Calculated properties

Task: estimate the r2SCAN+rVV10 on r2SCAN geometries result for one impact of a neutral 5 eV H atom on Si(100)-(2×1), with one Br on each dimer atom (incident along the normal, aimed at a point 0.1 Å from the highest Si atom, on a line that passes 0.77 Å from Br 2.1 Å above the top and 0.10 Å from Si at the top, slab at 0 K) (remark: not checked against measurements; a longer run might end differently; one trajectory, not a mean).
Answer: lasting energy change (of the relaxed slab holding the H and whatever left it, at rest, over the untouched slab and the free projectile) -0.78 eV